DFT results

We ran PET-MAD-S 1.6+D3(BJ) (machine-learned potential) on M'-yttrium tantalate (-2.4% biaxial strain in the (001) plane, other dimensions held) and found that its energy relative to the unstrained cell is 17.17 meV/atom and its mean in-plane stress, positive in tension is -10.10 GPa.
We ran PBE+D3(BJ) on germanium oxide (space group P63/mmc, no. 194) (remark: doubtful) and found that its hole mass (harmonic mean over directions) is 2.018 m_e.
When Bi2 Hf4 K1 Na1 O12 (space group Pmm2, no. 25) (+0.5% biaxial strain in the (100) plane) is calculated with DFT (PBEsol), the hole mass (harmonic mean over directions) is 1.775 m_e, the energy relative to the unstrained cell is 0.465 meV/atom and the mean in-plane stress, positive in tension is 1.288 GPa.
When Cd1 Mg2 S4 Zn1 (space group I-42m, no. 121) (-1.2% biaxial strain in the (001) plane) is calculated with DFT (PBE), the volume is 23 Å³ per atom.
We ran PBE+D3(BJ) on 1T-titanium diselenide (at 1 GPa) and found that its resistivity times mean free path, ρλ (in the basal plane) is 23.32 10⁻¹⁶ Ω m² and its resistivity times mean free path, ρλ (along c) is 48.60 10⁻¹⁶ Ω m².
When CuBr-IV (space group P4/nmm) is calculated with r2SCAN+rVV10, the computed band gap is 1.3 eV. In experiments on CuBr (F-43m), the band gap is 3.0 eV (approximate).
When Bi1 Sb1 Se3 (space group C2, no. 5) is calculated with DFT (PBE), the volume is 31 Å³ per atom.
We ran DFT (PBE) on SbSe3 (space group P4/mmm) and found that its volume is 26 Å³ per atom.
When Al1 Ga1 In2 O6 (space group R3, no. 146) (+0.75% shear strain between [1-100] and [0001]) is calculated with DFT (PBEsol), the energy relative to the unstrained cell is 0.144 meV/atom and the shear stress is 0.578 GPa.
We ran DFT (PBE) on As2 Hf1 P2 Zr1 (space group Pm, no. 6) (+2.4% uniaxial strain along [100]) and found that its longest distance from As to its first shell of neighbours is 2.994 Å and its mean transverse strain is -0.584 %.
When Ge1 O8 Si1 Zr2 (space group P-4m2, no. 115) (+1.5% biaxial strain in the (100) plane) is calculated with PET-OMat-S (machine-learned potential), the energy relative to the unstrained cell is 3.537 meV/atom and the mean in-plane stress, positive in tension is 1.572 GPa.
We ran DFT (r2SCAN) on Ga7 In1 P8 (space group P3m1, no. 156) (+3% biaxial strain in the (0001) plane) and found that its computed smallest direct gap is 0.947 eV.